Computed values

We ran HSE06 hybrid DFT on RuP4O11 [P-1] and found that its calculated smallest direct gap is 3.70 eV and its calculated band gap with SOC is 3.64 eV. We ran r2SCAN+rVV10 on the (001) face of sodium bismuth telluride (NaBiTe2) [C2/c] and found that its γ_surf is 0.32 J m⁻². We ran r2SCAN+rVV10 on the La-Bi compound La5Bi3 [P6_3/mcm] and found that its formation energy is -1.01 eV per atom. When interstitial H in Ni2GeSi [Pmn21] is calculated with r2SCAN meta-GGA, the E_bind (single H interstitial) is -1.00 eV, the effective volume of one added hydrogen atom is 3.2 Å³ and the net cell magnetic moment change ΔM for one added H atom is 0.00 μB. We ran r2SCAN+rVV10 on Rb3Mg2ICl6 [I4/mmm] and found that its mass density is 3.12 g/cm³, its decomposition energy ΔEd (compound minus competing phases) is 37 meV atom⁻¹ and its cohesive energy per atom is 3.46 eV per atom. When ordered Hg0.75Zn0.25Te [I-42m] is calculated with r2SCAN+rVV10, the Wulff shape elongation is 1, the Wulff shape flatness is 1.19, the fraction of the Wulff shape covered by the predominant {hkl} family is 50 %, the average surface energy γ_avg of the Wulff particle is 0.29 J m⁻², the 5 nm particle formation energy is -0.174 eV per atom and the equilibrium morphology sphericity is 0.91. When Ta8Mo4SbSe23 [Cm] is calculated with r2SCAN+rVV10, the modulus of rigidity is 31 GPa and the Young's modulus is 76 GPa. We ran r2SCAN meta-GGA on calcium mercury fluoride (CaHgF4) [P4/mmm] and found that its ε∞ (r2SCAN) is 2.70. We ran r2SCAN+rVV10 on the (110) face of magnesium indium tin arsenide (Mg3In2Sn3As8) [P-42m] and found that its γ_surf is 0.73 J m⁻². We ran r2SCAN meta-GGA on titanium tin hydride (Ti6Sn2H) [I4/mmm] and found that its mass density is 6.02 g/cm³, its decomposition energy ΔEd (compound minus competing phases) is 10 meV atom⁻¹, its cohesive energy per atom is 4.49 eV per atom and its density of states at the Fermi level is 0.69 per eV per atom. We ran r2SCAN+rVV10 on Ag3InF6 [R-3] and found that its average volume per atom is 14.5 A^3/atom. When BaSrMgWO6(210) [F-43m] is calculated with r2SCAN meta-GGA, the γ_surf is 1.27 J m⁻². When the (101) face of neodymium gallium nitride (NdGaN2) [I-42d] is calculated with r2SCAN meta-GGA, the γ_surf is 1.29 J m⁻². We ran r2SCAN meta-GGA on the (20-21) face of silver(I) fluoride (AgF) [P6_3/mmc] (remark: may be polar) and found that its γ_surf is 0.54 J m⁻². We ran r2SCAN+rVV10 on NaAlGeSe4 [I-4] and found that its K0 is 25 GPa. When thallium tantalum sulfide (TlTa2S4) [P2_1/m] is calculated with r2SCAN meta-GGA, the modulus of rigidity is 23 GPa and the Young's modulus is 60 GPa.